Computed values

* SiH4 adsorbed on the CH3-precovered Si-terminated TaSi2(10-12) surface (7.9 CH3/nm²), A = 1.53 nm²: rev-vdW-DF2 (remark: the surface itself rearranges; the layer rearranges into a higher form than its reference, and a lower one may exist; it may split as it lands; the layer has a lower arrangement that the search missed) shortest bond from adsorbate Si to surface Ta 2.63 Å, shortest bond from adsorbate Si to surface Si 2.67 Å, shortest bond from adsorbate H to surface Ta 1.89 Å, longest Si-H bond length within the adsorbate 1.89 Å